DFT results

According to r2SCAN+SOC, Hf2Nb2WC5 (#160) (R3m order with 10% unlike pairs) has a DOS within ~0.4 eV of EF of 0.295 states/eV per atom.